Computed values

C40 vanadium disilicide, +1% isotropic strain within the (11-20) plane / LDA / density of states N(E) averaged over approximately EF ± 0.2 eV 0.600 states/eV per atom / E(ε) − E(0) 3.712 meV atom⁻¹ / average of the two in-plane principal stresses (tension taken as positive) 4.730 GPa
C3IN (space group P21/m) / HSE06+D3 (remark: without LO-TO splitting) / highest-frequency Γ mode without LO–TO splitting 2377 cm-1
Cd3HgS4 (space group P-43m) / PBEsol / average volume per atom 25.0 A^3/atom
Cs3Rb2CuSb2 (space group R-3m) / HSE06 / calculated band gap 1.60 eV